Simulation summary

MgSc₂N(11-20) (P6₃/mmc), 6.4 Å slab
functional: HSEsol
remark: doubtful: it includes the strain energy of another functional's geometry
surface energy: 1.43 J/m²

HfSnPtS₆ (P312)
functional: rVV10
remark: without LO-TO splitting
top optical phonon: 322 cm⁻¹

W₄MoS₁₀ (R3m), point defect I(S) (site 5 of 10), on 1 of 30 sublattice sites
functional: optPBE-vdW
remark: doubtful: it includes the strain energy of another functional's geometry
substitution energy: 2.01 eV

La₃IrAu (Cmcm)
functional: HSEsol
calculated band gap: 0.00 eV

Hf₃ZrIn₃(0001) (P6₃/m), 10.0 Å slab
functional: PBEsol
surface energy: 1.41 J/m²

211 MAX phase Ti₂AlC, point defect Ge(C), on 1 of 8 sublattice sites
functional: SOGGA
density of states within about 0.4 eV of the Fermi level: 0.438 states/eV per atom

CuTeSe (P2₁3)
functional: HSE06
calculated band gap: 0.00 eV
lab value: CuTeSe (phase not stated): band gap = 0 eV (a metal, no gap)

γ′-TiCo₃, point defect Re(Co), 8.33% Re-doped
functional: r²SCAN
remark: doubtful
density of states within about 0.4 eV of the Fermi level: 0.825 states/eV per atom
spin polarisation near the Fermi level: -54.73 %
net spin moment of the cell: 11.8 μB
largest spin moment on one atom: 1.671 μB

Ga₂ScAlO₆ (R3)
functional: MACE-MPA-0 (machine-learned potential)
volume: 10.1 Å³ per atom

KTlS (P2₁/m), neutral point defect K(Tl), relative to the pure elements, supercell of 36 atoms
functional: PET-MAD-S 1.6 (machine-learned potential)
defect formation energy: -0.89 eV

TiSn₂S₂Se₄ (Cm), point defect P(Se) (site 1 of 4), on 1 of 12 sublattice sites
functional: r²SCAN+D3(BJ)
calculated widest gap near the Fermi level: 0.350 eV
calculated gap between filled and empty levels: 0.000 eV

Mg₄YPt₂(0 0 1) (P4₂/mnm), 8.9 Å slab
functional: PBEsol
surface energy: 1.14 J/m²

YRh2Zn3 (P6/mmm), neutral Y vacancy, 36-atom cell
functional: PBEsol
density of states within about 0.4 eV of the Fermi level: 0.599 states/eV per atom

Ag₂InGa₂Sn₃ (C222)
functional: r²SCAN
density of states within about 0.4 eV of the Fermi level: 0.374 states/eV per atom

Ag₃Sn(1 0 0) (I4/mmm), 8.4 Å slab
functional: r²SCAN+D3(BJ)-ATM
remark: doubtful: the k-mesh, or the interpolation on it, may be too coarse
density of states within about 0.2 eV of the Fermi level: 0.411 states/eV per atom

VW2B2 (P4/mbm), Ti substituting for V, 1 in 6
functional: PBEsol
substitution energy: -0.15 eV

HfPtS3Se (Pm), sheet, 1 layer
functional: HSE06+D3
mean electron mass: 0.36 electron masses

Hg₆ZnCdTe₈ (P1)
functional: BEEF-vdW
energy of mixing from Hg3ZnTe4 and Hg3CdTe4 in the Pc structure: 0.412 meV/atom

V₂Co₃NiSi₆ (R3m), neutral point defect Vac(Si) (site 3 of 6), 36-atom supercell
functional: HSE06
density of states within about 0.4 eV of the Fermi level: 0.312 states/eV per atom

Mg₃Sn₅O₈ (Cmm2), ultrathin sheet, 1 monolayer
functional: r²SCAN+rVV10
remark: doubtful: it includes the strain energy of another functional's geometry
energy of formation: -1.76 eV per atom

Ca₂Cu₃ZnGa₄ (P-4m2), neutral point defect Ca(Ga) (site 2 of 3), relative to the pure elements, supercell of 30 atoms
functional: r²SCAN+D3(BJ)-ATM+SOC
defect formation energy: 1.31 eV

Sr₄YTe₅(1 1 0) (I4/m), 21.7 Å slab
functional: r²SCAN
density of states within about 0.2 eV of the Fermi level: 0.329 states/eV per atom

In3S4 (P-1), neutral B interstitial, 35-atom cell, In-rich
functional: PET-MAD-S 1.6 (machine-learned potential)
defect formation energy: 1.27 eV

KReCl₄F₂ (I4/mmm)
functional: r²SCAN
volume: 33.3 Å³ per atom

Cu7Al3 (C2/m)
functional: r²SCAN
energy of formation: -0.20 eV per atom

Nb2AsP (Cm), Hf substituting for Nb (site 3 of 6), 5.56% Hf
functional: optB88-vdW
remark: doubtful: the k-mesh, or the interpolation on it, may be too coarse
density of states within about 0.4 eV of the Fermi level: 0.387 states/eV per atom

Ag₃AsSe₄ (Pmn2₁), point defect Bi(As), on 1 of 4 sublattice sites
functional: HISS
calculated gap between filled and empty levels: 0.915 eV

V₂FeS₄ (C2/m)
functional: HSE06
largest spin moment on one atom: 3.410 μB

Ca3Ni4Cu4 (I-42m)
functional: r²SCAN
lattice constant a: 7.201 Å
lattice constant c: 7.193 Å

TaNb₂Si₂(1 0 0) (P4/mbm), 13.4 Å slab
functional: MS-B86bl
work function: 4.11 eV

Pb₄SeTe₃ (Pmmm), neutral point defect V(Pb) (site 3 of 3), 32-atom supercell
functional: r²SCAN
remark: doubtful: the moment doesn't fit the electron count, so bands are partly filled on this k-mesh
net spin moment of the cell: 1.004 μB
largest spin moment on one atom: 0.230 μB

ZrNb₂VN₄(1 0 0) (Imm2), 7.4 Å slab
functional: r²SCAN+SOC
density of states within about 0.2 eV of the Fermi level: 0.545 states/eV per atom